First-principles data

tetragonal WSi2 in I4/mmm, -2.25% uniaxial strain along [100] by rSCAN → calculated band gap 0.00 eV; vs measured: WSi2 (hexagonal, P6222): band gap = 0.4 eV (film, from temperature dependence of resistivity, resistivity versus temperature)
Ag₃Sb in No. 221, under 5 GPa pressure by PW91 → calculated band gap 0.00 eV; vs measured: Ag3Sb (phase not stated) at ambient pressure: band gap = 0 eV (metallic, no gap)
Al₂GaIn₂P₅ in No. 8, biaxially strained by -3% in the (001) plane, cell otherwise fixed by AM05 → calculated band gap 1.31 eV
SrCaZrTiO6 in P-421m by DFT (LDA) → calculated band gap 2.13 eV
HfO₈Si₂Zr in No. 119, +3% axial strain in the [001] direction by DFT (PBE) → calculated band gap 4.62 eV
C54 TiGe2 in Fddd by DFT (LDA) → calculated band gap 0.00 eV; vs measured: band gap = 0 eV (metallic, no gap)
GeO₄Sn₂Zn in No. 8 by rev-vdW-DF2 → calculated band gap 1.16 eV
ZnSiS3 in Cc, +1.5% uniaxial strain along [001] by PBE0@PBE → calculated band gap 4.30 eV
InSbSe2Te in R3m, +2% biaxial strain in the (0001) plane, other dimensions held by PBE+D3(BJ) → calculated band gap 0.24 eV
C₄Cr₃Nb₃ in No. 99, under 2.5 GPa pressure by AM05 → calculated band gap 0.00 eV
O₅TaV in No. 6, in the TaNbO₅ lattice by DFT (LDA) (remark: doubtful) → calculated band gap 0.43 eV
CsAlSiO4 in P63 by HSE06@PBE → calculated band gap 6.50 eV